Simulation summary

We ran DFT (PBE) on In substituting for Ge (site 1 of 2) in HfZrGe2O8 (I-4) (1 in 4) (remark: doubtful) and found that its net spin magnetisation per cell is 1 μ_B.
When Cu substituting for Co (next to 8 Co and 4 Ta) in TaNbCo6 (P4/mmm) (16.7% Cu) is calculated with DFT (PBE), the net spin magnetisation per cell is 0.950 μ_B and the largest atomic spin magnetic moment is 0.437 μ_B.
We ran DFT-LDA on Si-site As (site 1 of 3) in ordered Sn$_{0.5}$Ge$_{0.125}$Si$_{0.375}$ (Pmm2) (16.7% As) (remark: doubtful) and found that its net spin magnetisation per cell is 0.156 μ_B and its largest atomic spin magnetic moment is 0.015 μ_B.
When Si-site Ga in α-quartz SiO$_2$ (P3$_1$21) (1 in 9) is calculated with PBE+D4, the net spin magnetisation per cell is 1 μ_B and the largest atomic spin magnetic moment is 0.197 μ_B.
We ran rev-vdW-DF2 on Sn-site Fe (next to 6 S) in ZrSnS$_2$Se$_2$ (P3m1) (1 in 6) (remark: doubtful: the moment doesn't fit the electron count, so bands are partly filled on this k-mesh) and found that its net spin magnetisation per cell is 1.565 μ_B and its largest atomic spin magnetic moment is 1.488 μ_B.
When Al substituting for Te (3-fold site) in Te6O11Br2 (Cmcm) (1 in 12) is calculated with PBE+D3(BJ) (remark: doubtful: the moment doesn't fit the electron count, so bands are partly filled on this k-mesh), the net spin magnetisation per cell is 0.557 μ_B and the largest atomic spin magnetic moment is 0.061 μ_B.
When a neutral missing P atom (next to 4 In) in In$_2$AlP$_3$ (P3m1) (24-atom cell) is calculated with DFT (PBE) (remark: doubtful: the moment doesn't fit the electron count, so bands are partly filled on this k-mesh), the net spin magnetisation per cell is 0.637 μ_B and the largest atomic spin magnetic moment is 0.035 μ_B.
When Zr substituting for Ti in La2TiBiO6 (R3) (1 in 4) is calculated with RPBE, the net spin magnetisation per cell is 4 μ_B and the largest atomic spin magnetic moment is 0.524 μ_B.
We ran PBE+D3(BJ) on a neutral native P interstitial in AlPS$_2$Se$_2$ (P-4) (24-atom cell) (remark: doubtful) and found that its net spin magnetisation per cell is 0.077 μ_B and its largest atomic spin magnetic moment is 0.011 μ_B.
We ran DFT-LDA on S-site Cl (site 3 of 3) in ordered In$_{0.5}$Ga$_{0.5}$S$_{0.75}$Se$_{0.25}$ (P3m1) (1 in 12) (remark: doubtful) and found that its net spin magnetisation per cell is 0.093 μ_B and its largest atomic spin magnetic moment is 0.006 μ_B.
When S-site As (next to 3 Cd and 1 Hg) in ordered Cd$_{0.5}$Hg$_{0.5}$S (R3m) (1 in 14) is calculated with DFT-LDA (remark: doubtful), the net spin magnetisation per cell is 0.224 μ_B and the largest atomic spin magnetic moment is 0.080 μ_B.
We ran mBJ on F_O (site 3 of 4) in monoclinic cesium hydrogen sulfate (1 in every 16 substituted) and found that its net spin magnetisation per cell is 1 μ_B and its largest atomic spin magnetic moment is 0.326 μ_B.
We ran r2SCAN meta-GGA on a neutral missing Si atom (site 2 of 2) in ordered Cd$_{0.5}$Zn$_{0.5}$SiO$_3$ (R3) (40-atom cell) and found that its net spin magnetisation per cell is 4 μ_B and its largest atomic spin magnetic moment is 0.460 μ_B.
We ran DFT (PBEsol) on a neutral Al vacancy in ZnCdGaAl3O8 (R3m) (28-atom cell) and found that its net spin magnetisation per cell is 3 μ_B and its largest atomic spin magnetic moment is 0.471 μ_B.
When Mo-site Nb (next to 3 Se and 3 Te) in MoSeTe (P-6m2) (25% Nb) is calculated with DFT-LDA (remark: doubtful: the moment doesn't fit the electron count, so bands are partly filled on this k-mesh), the net spin magnetisation per cell is 0.562 μ_B and the largest atomic spin magnetic moment is 0.255 μ_B.
When a neutral missing K atom (8-fold site) in K$_3$NbO$_8$ (I-42m) (24-atom cell) is calculated with r²SCAN+rVV10, the net spin magnetisation per cell is 1 μ_B and the largest atomic spin magnetic moment is 0.109 μ_B.
When a neutral native N interstitial in ZnGeN$_2$ (P3m1) (36-atom cell) is calculated with DFT (PBEsol) (remark: doubtful), the net spin magnetisation per cell is 0.121 μ_B and the largest atomic spin magnetic moment is 0.007 μ_B.
When a neutral missing Cl atom in rhombohedral CrCl$_3$ (R-3) (32-atom cell) is calculated with rev-vdW-DF2, the net spin magnetisation per cell is 25 μ_B and the largest atomic spin magnetic moment is 3.171 μ_B.
We ran BLYP+U on a neutral Zn-on-Sn antisite in spinel Zn2SnO4 (Fd-3m) (28-atom cell) (remark: doubtful: the moment doesn't fit the electron count, so bands are partly filled on this k-mesh) and found that its net spin magnetisation per cell is 1.131 μ_B and its largest atomic spin magnetic moment is 0.121 μ_B.
We ran rev-vdW-DF2 on Cr-site vanadium in InCrO$_2$Cl$_2$ (Pmm2) (1 in 4) and found that its net spin magnetisation per cell is 11 μ_B and its largest atomic spin magnetic moment is 2.964 μ_B.
We ran PBE+U on Nb-site Hf in NbVO$_5$ (P1) (1 in 4) and found that its net spin magnetisation per cell is 0.998 μ_B and its largest atomic spin magnetic moment is 0.250 μ_B.
We ran PBEsol+D3 on Ge-site Al in a sheet of Sb$_2$Ge$_3$O$_9$ (1 in 6) and found that its net spin magnetisation per cell is 1 μ_B and its largest atomic spin magnetic moment is 0.157 μ_B.
When Te substituting for Br in KBr (Pm-3m) (1 in 16) is calculated with PBEsol+D3(BJ), the net spin magnetisation per cell is 1 μ_B and the largest atomic spin magnetic moment is 0.309 μ_B.
When Ge-site Sb in MgGe$_2$Br$_6$ (P-3m1) (1 in 8) is calculated with PBE0 (remark: doubtful), the net spin magnetisation per cell is 0.500 μ_B and the largest atomic spin magnetic moment is 0.196 μ_B.